{"formula": "orthorhombic ordered InSe0.5S0.5", "sg": "Pmn21", "xc": "PET-MAD-S 1.6 (machine-learned potential)", "polycrystalline shear modulus in the Voigt-Reuss-Hill approximation [GPa]": 19.87, "Hill Young's modulus E_H [GPa]": 48.92, "polycrystalline Poisson's ratio ν (Hill average)": 0.231, "longitudinal wave velocity of the polycrystalline aggregate [km s⁻¹]": 3.243, "shear sound speed (polycrystalline) [km s⁻¹]": 1.918, "Debye temperature from elastic constants [K]": 213.0}
{"formula": "hexagonal BaCu2Si", "sg": "P63/mmc", "xc": "PET-MAD-S 1.6 (machine-learned potential)", "polycrystalline shear modulus in the Voigt-Reuss-Hill approximation [GPa]": 30.49, "Hill Young's modulus E_H [GPa]": 79.53, "elastic stiffness constant C11 [GPa]": 156.1, "elastic stiffness constant C12 [GPa]": 47.20, "elastic stiffness constant C13 [GPa]": 33.27, "elastic stiffness constant C33 [GPa]": 93.13}
{"formula": "tetragonal Fe7CoN2", "sg": "I4/mmm", "xc": "PET-OMat-S (machine-learned potential)", "polycrystalline shear modulus in the Voigt-Reuss-Hill approximation [GPa]": 51.10, "Hill Young's modulus E_H [GPa]": 136.8, "elastic stiffness constant C11 [GPa]": 196.9, "elastic stiffness constant C12 [GPa]": 121.0, "elastic stiffness constant C13 [GPa]": 98.16, "elastic stiffness constant C33 [GPa]": 247.3}
{"formula": "cubic BeRu3Ti4", "sg": "Im-3m", "xc": "PET-OMAD-S (machine-learned potential)", "polycrystalline shear modulus in the Voigt-Reuss-Hill approximation [GPa]": 85.27, "Hill Young's modulus E_H [GPa]": 221.2, "largest normal-mode wavenumber at the simulation cell's Brillouin-zone center [1/cm]": 434.8, "alloy formation enthalpy from the Pm-3m parent compounds BeTi and RuTi [meV per atom]": 55.37, "polycrystalline Poisson's ratio ν (Hill average)": 0.297, "longitudinal wave velocity of the polycrystalline aggregate [km s⁻¹]": 6.258}
{"formula": "orthorhombic Ba2MgSb2", "sg": "Cmc21", "xc": "PET-MAD-S 1.6 (machine-learned potential)", "polycrystalline shear modulus in the Voigt-Reuss-Hill approximation [GPa]": 17.18, "Hill Young's modulus E_H [GPa]": 43.28, "polycrystalline Poisson's ratio ν (Hill average)": 0.259, "longitudinal wave velocity of the polycrystalline aggregate [km s⁻¹]": 3.365, "shear sound speed (polycrystalline) [km s⁻¹]": 1.918, "Debye temperature from elastic constants [K]": 187.8}
{"formula": "rhombohedral K3RbBeAs2", "sg": "R3m", "xc": "DFT-PBEsol", "polycrystalline shear modulus in the Voigt-Reuss-Hill approximation [GPa]": 8.04, "Hill Young's modulus E_H [GPa]": 20.75, "elastic stiffness constant C11 [GPa]": 29.89, "elastic stiffness constant C12 [GPa]": 10.89, "elastic stiffness constant C13 [GPa]": 6.32}
{"formula": "SiGe5", "sg": "P63mc", "xc": "DFT-PBEsol", "polycrystalline shear modulus in the Voigt-Reuss-Hill approximation [GPa]": 48.71, "Hill Young's modulus E_H [GPa]": 119.2, "elastic stiffness constant C11 [GPa]": 142.3, "elastic stiffness constant C12 [GPa]": 41.08, "elastic stiffness constant C13 [GPa]": 28.95, "elastic stiffness constant C33 [GPa]": 165.4}
{"formula": "trigonal Ta2Ti2CN3", "sg": "P3m1", "xc": "MACE-MPA-0 (machine-learned potential)", "polycrystalline shear modulus in the Voigt-Reuss-Hill approximation [GPa]": 103.3, "Hill Young's modulus E_H [GPa]": 277.8, "elastic stiffness constant C11 [GPa]": 538.2, "elastic stiffness constant C12 [GPa]": 207.7, "elastic stiffness constant C13 [GPa]": 145.0, "elastic stiffness constant C33 [GPa]": 603.5}
{"formula": "LiSe3S5", "sg": "P1", "xc": "r²SCAN+D3(BJ)", "polycrystalline shear modulus in the Voigt-Reuss-Hill approximation [GPa]": 10.80, "Hill Young's modulus E_H [GPa]": 28.03, "largest normal-mode wavenumber at the simulation cell's Brillouin-zone center [1/cm]": 652.4, "alloy formation enthalpy from the C2/m parent compounds LiSe8 and LiS8 [meV per atom]": 12.84, "polycrystalline Poisson's ratio ν (Hill average)": 0.297}
{"formula": "hexagonal YGaCO", "sg": "P63mc", "xc": "MACE-MPA-0+D3(BJ) (machine-learned potential)", "polycrystalline shear modulus in the Voigt-Reuss-Hill approximation [GPa]": 71.00, "Hill Young's modulus E_H [GPa]": 183.1, "elastic stiffness constant C11 [GPa]": 256.4, "elastic stiffness constant C12 [GPa]": 89.92, "elastic stiffness constant C13 [GPa]": 93.07, "elastic stiffness constant C33 [GPa]": 242.2}
{"formula": "BaPt4Au", "sg": "P-6m2", "xc": "PET-OMat-S (machine-learned potential)", "polycrystalline shear modulus in the Voigt-Reuss-Hill approximation [GPa]": 59.14, "Hill Young's modulus E_H [GPa]": 154.7, "largest normal-mode wavenumber at the simulation cell's Brillouin-zone center [1/cm]": 188.5, "alloy formation enthalpy from the P6/mmm parent compounds BaPt5 and BaAu5 [meV per atom]": -11.60, "polycrystalline Poisson's ratio ν (Hill average)": 0.308, "longitudinal wave velocity of the polycrystalline aggregate [km s⁻¹]": 3.745}
{"formula": "tetragonal Sr2PtZn", "sg": "P4/mmm", "xc": "PET-OMAD-S (machine-learned potential)", "polycrystalline shear modulus in the Voigt-Reuss-Hill approximation [GPa]": 23.04, "Hill Young's modulus E_H [GPa]": 58.29, "ΔE relative to R3m [meV per atom]": 160.1, "polycrystalline Poisson's ratio ν (Hill average)": 0.265, "longitudinal wave velocity of the polycrystalline aggregate [km s⁻¹]": 3.195, "shear sound speed (polycrystalline) [km s⁻¹]": 1.807}